First-principles data

Formula	Space group	Case	Theory	Remark	Result
the aqueous cleavage of the Y-O bond of Y(OH)2(H2O)-OY(OH)2(H2O) (a cluster model of Y2O3) by H2O2 (keeping its O-O bond)	-	3 further explicit waters, etchant at 1 mol/L, a path on which the metal first binds the new group	ωB97M-V/C-PCM//B3LYP-D4	this method missed its lab check; the metal has fewer neighbors than in many solids, so may react far more easily than its film; the metal may hold too few waters; ωB97M-V's barriers on metals are below measured ones; forms with a further bridge, which can be much lower, were left out	activation free energy at 25 °C (largest rise from the reactants or any earlier minimum, on or off the pathway) 60.9 kJ mol⁻¹; log10 of the pseudo-first-order Eyring rate constant per bond in s⁻¹ at 25 °C and 1 mol/L etchant 2.1
ZnCl2* → ZnCl* + Cl* on Ru(0001) precovered with 15.7 Zn/nm²	-	surface cell area 1.02 nm²	r2SCAN+rVV10//rev-vdW-DF2	the same calculation in rev-vdW-DF2 missed its lab check on clean surfaces' barriers	transition-state energy relative to the adsorbed reactant 0.03 eV; reverse activation barrier from the separately adsorbed products 0.24 eV; E_TS relative to the gas-phase reactant -1.21 eV
restructured a-SiO2 with OH groups after adsorption of 4.1 HF molecules per nm²	-	reaction HF(g) → HF(surface, split or whole), 1.45 nm² surface cell	RPBE//r2SCAN+rVV10	not checked against measurements; a rebuilt layer, which a real surface needn't reach; one patch of a glass that a learned potential made	mean reaction energy between 2.8 nm⁻² and this coverage -0.59 eV
hydrogen-terminated silicon (110) with one Si-H bond per top-layer atom	-	etch step (*Si)(*SiH)2Si• + C2F6(g) → (*Si)(*SiH)2SiF + CF3(CF2)(g) (the dangling bond taking F from C2F6), 1.25 nm² surface cell	r2SCAN+rVV10	-	ΔE_ZPE, adsorbed reactant to TS -0.07 eV; transition-state ZPVE relative to that of the separated reactants -0.06 eV; ΔZPE_ads (before reaction) 0.01 eV; ΔZPE of reaction (isolated reactants to isolated products) -0.05 eV
an O vacancy with added NH near the interface of amorphous Al2O3 on amorphous InGaZnO4	-	1.5 Å into the amorphous InGaZnO4 from interface 1	HSE06	one site in one model; a metastable level; the glass itself may hold the carrier; the passivant doesn't stay bonded at the defect; includes a wider rearrangement of the stack; an unsure charge correction; this method missed its lab check	(+5/+4) charge transition level above the a-InGaZnO4 VBM 2.42 eV; (+4/+3) charge transition level above the a-InGaZnO4 VBM 1.86 eV
bare β-Ga2O3(010)	-	surface Ga atom (bonded to 3 O, and to O of the adsorbate; 0.1 Å below the adsorbate-free surface's top heavy atom) beside intact adsorbed iPrOH, coverage 0.73 per nm²	r2SCAN ΔSCF on r2SCAN+rVV10 geometries	its lab check passed, but had no case like this; the surface is metastable, as it has a lower form	ΔBE(Ga 2p3/2) vs. the substrate peak -0.17 eV; initial-state component of the Ga 2p3/2 binding energy shift with respect to the substrate line -0.22 eV; final-state (screening) contribution to the Ga 2p3/2 binding energy shift from the substrate line 0.05 eV
reaction AlCl3* → AlCl2* + Cl* on Al-terminated Al3Ta(110) precovered with 8.6 CH3 per nm²	-	surface cell area 1.4 nm²	RPBE//rev-vdW-DF2	the layer has a lower arrangement that the search missed; no saddle was found on the path; it binds differently on the clean surface	shift in the gas-referenced energy maximum of the proposed path relative to the clean surface 4.04 eV
gaseous IrMeCl3	-	name: trichloro(methyl)iridium	binary-encounter-Bethe (BEB) theory on G0W0 levels//ωB97X-D3(BJ)	not checked against measurements	peak total electron-impact ionisation cross-section 19.8 Å²; electron energy E_max at peak ionization cross section 70 eV
cleavage of the ring–SiH2 bond in cyclo[CH(SiH2)CHCHCHCH]*, giving (Cp)* and SiH2*, on the (110) face of the tetragonal phase of MoSi2 terminated by Mo/Si	-	-	rev-vdW-DF2	this method missed its lab check	transition-state energy relative to the adsorbed reactant 0.73 eV
amorphous Ga-Zn oxide (Ga:Zn = 1:2)	-	O atom (bonded to 1 Ga and 2 Zn; 2.35 Å from the defect) at interstitial H (charge +1; as a hydroxyl; nearest metals Ga at 2.5 Å, Zn at 2.6 Å, Zn at 2.7 Å, Ga at 2.8 Å and Zn at 3.0 Å)	LAK on r2SCAN geometries	such values missed their lab check; a learned potential made the glass; includes a lasting rearrangement of the glass; the sign means little, as η is near 1	¹⁷O quadrupolar coupling constant C_Q -3.64 MHz
reaction Rh(PF3)* → Rh* + PF3* on Si-terminated MnP-type RhSi(011) (axes b < a < c) precovered with 15.2 Si per nm²	-	surface cell area 1.58 nm²	harmonic transition-state theory on rev-vdW-DF2	this method missed its lab check on clean surfaces' barriers; the surface itself rearranges; only an estimate, as no saddle converged	log10 of the forward rate constant in s⁻¹ at 200 °C -4.0; log10 of the forward rate constant in s⁻¹ at 300 °C -1.0; log10 of the forward rate constant in s⁻¹ at 400 °C 1.1; log10(k_rev/s⁻¹) at 300 °C, per site at unit coverages 9.6
isolated Co adatom on Cu(111) with 25% Ta in the top layer	-	-	r2SCAN+rVV10	the adatom is metastable, as it's lower once it enters or rearranges the surface; functionals disagree on its spin; the added element's arrangement is assumed	shortest distance to an Cu atom at the most stable adsorption site 2.34 Å; adatom z coordinate at its ground-state site, with the clean surface's topmost atom at z = 0 1.62 Å; net Bader charge at the lowest-energy adsorption site -0.05 e; magnitude of the adatom's Hirshfeld magnetic moment (spin only) at the lowest-energy site 1.84 Bohr magnetons
gas-phase dissociation BMe2(dmp) → BMe(dmp) + CH3	-	dmp: 3-dimethylaminopropyl	ωB97M-V//ωB97X-D3(BJ)	not checked against measurements	bond cleavage energy at 0 K 4.14 eV
sapphire (Al2O3)	-	Zn(Al)–H(i), charge -1, spin 1/2, about C3 symmetry, nucleus: O with 3 Al at 1.81 to 1.91 Å and 1 Zn at 1.99 Å, 2.11 Å from the atom with the most spin, mean of 3 alike	r2SCAN on HSE06 geometries	this charge is never the stable one	C_Q(¹⁷O) 1.99 MHz; spin-up minus spin-down electron count in the atom's Voronoi cell 0.058 electrons
GaN	-	point defect W(Ga), charge +1, spin 1, about C3v symmetry, nucleus: Ga with 4 N at 1.93 to 1.98 Å, 3.24 Å from the atom with the most spin, mean of 6 alike	DD-PBE0 on HSE06 geometries	-	⁶⁹Ga quadrupole coupling constant 13.7 MHz; spin-up minus spin-down electron count in the atom's Voronoi cell 0.015 electrons
ZnInGaO4	R3m	point defect Se(O), ordered structure, O site coordinated by 1 Ga and 3 Zn, neutral charge state, defect concentration 1×10²⁰ cm⁻³	r2SCAN + T-matrix and Boltzmann transport	this method missed its lab check; the real, disordered material conducts heat much less well	mean phonon-defect scattering rate at 0.5 THz (force-constant perturbation only) 0.0059 ns⁻¹; mean phonon-defect scattering rate at 1.5 THz (force-constant perturbation only) 1.4 ns⁻¹
a Si vacancy near the interface of SiO2 on 4H-SiC(1-100)	-	1.1 Å into the 4H-SiC from interface 2, at a site bonded to 3 C + 1 O	HSE06	one site in one model; the defect moves or rebonds away from this site; this method missed its lab check	C-13 A_iso for the atom with the most unpaired spin in the 0 charge state 71.0 MHz
Ti	P63/mmc	S–vacancy complex, S coordinated by 10 Ti, vacancy formation energy included, S referenced to gas-phase S2	RPBE on rescaled r2SCAN geometries	not checked against measurements	energy of solution ΔE_sol (ZPE not included) -1.28 eV; solution energy with zero-point vibrational energy (ZPVE) evaluated at the r2SCAN level -1.25 eV
AlHMe2 adsorbed on bare monoclinic ZrO2(-111)	-	coverage 0.75 per nm², intact	r2SCAN+rVV10	-	shortest bond from adsorbate H to surface Zr 2.07 Å; shortest bond from adsorbate Al to surface O 1.79 Å; largest-magnitude change in Al-H bond length on adsorption (signed) 0.121 Å; largest-magnitude change in Al-C bond length on adsorption (signed) 0.051 Å
a-HfO2 (6.7 F/nm²)	-	N atom (bonded to 2 C and Hf) of intact adsorbed HfCp(NMe2)3, coverage = 0.84/nm2	r2SCAN ΔSCF on r2SCAN+rVV10 geometries	its lab check passed, but had no case like this; one small patch, and a learned potential made the glass; the surface is metastable, as it has a lower form	BE(N 1s) relative to E_vac of the surface prior to adsorption (single-line experimental calibration) 403.69 eV
dissociation of adsorbed CH3N into CH3* and N* on Al-terminated Ni2Al3(10-11)	-	-	rev-vdW-DF2	-	d_TS(C-N), breaking bond 2.07 Å; imaginary frequency of the transition state (magnitude, rigid slab) 631 cm-1; total net Bader charge of the adsorbed species in the TS geometry -2.19 e; ΔZPE‡ (forward) -0.14 eV
bare WC(0001), ending in W	-	ordered monolayer of the amine C8H19N (R-NH2 → RNH2*, R = octyl), 5.47 molecules per square nanometre, with 2 in the computational cell	rev-vdW-DF2	this kind of calculation missed its lab check; such changes were mostly too negative	ΔΦ -3.06 eV
gallium zinc oxide (amorphous, 1 Ga per 1 Zn)	-	O atom (bonded to 2 Ga and 1 Zn; 2.79 Å from the defect) (the higher in shift of 2 such) at an O vacancy with one H 3.9 Å away (charge -1; as H on metal; the missing O was bonded to 3 Ga; the metals nearest to the vacant site are Ga at 1.3 Å, Ga at 1.5 Å, Zn at 1.8 Å, Zn at 3.2 Å and Zn at 3.3 Å)	r²SCAN	not checked against measurements; a learned potential made the glass; metals trap two of the electrons; without the cell's charged background, about 0.2 eV higher per unit of positive charge; with the core hole its sign may differ	initial-state O 1s binding energy relative to the average for oxygen in the defect-free film -0.05 eV; ΔE_B(O 1s, initial state) with respect to the same site in the defect-free cell -0.14 eV
InAl3P4	P-43m	Ti on In's site, an ordered alloy	G0W0@r2SCAN + r2SCAN relaxation energies	less sure for a partly filled d or f shell; the host's gap may be too narrow; not converged with the cell's size; not checked against measurements	(+/0) CTL above the VBM 1.43 eV